Computed values

tetragonal GaCdPt2 in P4/mmm
functional: PBEsol
density of states within about 0.2 eV of the Fermi energy: 0.280 states/eV per atom
G_VRH: 45.98 GPa
modulus of elasticity (Hill average): 127.1 GPa
elastic stiffness c11: 247.7 GPa
elastic stiffness c12: 122.3 GPa
elastic stiffness c13: 162.9 GPa

tetragonal Au2MgSc in P4/mmm
functional: r²SCAN
density of states within about 0.2 eV of the Fermi energy: 0.471 states/eV per atom
Drude plasma energy ħω_p averaged over directions: 6.567 eV
bare in-plane plasma frequency ωp,ab: 6.343 eV
ωp ∥ c: 6.994 eV
product of resistivity and electron mean free path, averaged over directions: 9.624 10⁻¹⁶ Ω m²
basal-plane ρλ: 10.68 10⁻¹⁶ Ω m²

cubic SnCoMn2 in F-43m, +2.4% strain applied along the [111] axis
functional: HSE06
density of states within about 0.2 eV of the Fermi energy: 0.388 states/eV per atom
spin polarisation near the Fermi level: -35.33 %
maximum local spin moment: 4.049 μB
strain energy: 3.930 meV atom⁻¹
σ (uniaxial, tension positive): 2.838 GPa

tetragonal Rh3Ir in P4/mmm
functional: SCAN+rVV10
density of states within about 0.2 eV of the Fermi energy: 1.101 states/eV per atom
average band velocity magnitude at EF: 5.177 10⁵ m/s

orthorhombic AuNb in Pmma
functional: r²SCAN+rVV10
density of states within about 0.2 eV of the Fermi energy: 0.663 states/eV per atom
average band velocity magnitude at EF: 4.864 10⁵ m/s
Drude plasma energy ħω_p averaged over directions: 5.322 eV
product of resistivity and electron mean free path, averaged over directions: 9.742 10⁻¹⁶ Ω m²

hexagonal Sc4C2SbTe in P-6m2
functional: WC
density of states within about 0.2 eV of the Fermi energy: 0.320 states/eV per atom

tetragonal Au2Hf in I4/mmm
functional: r²SCAN+rVV10
density of states within about 0.2 eV of the Fermi energy: 0.479 states/eV per atom
average band velocity magnitude at EF: 3.260 10⁵ m/s

rhombohedral Cd3Sn2SSe4 in R3m
functional: r²SCAN
density of states within about 0.2 eV of the Fermi energy: 0.044 states/eV per atom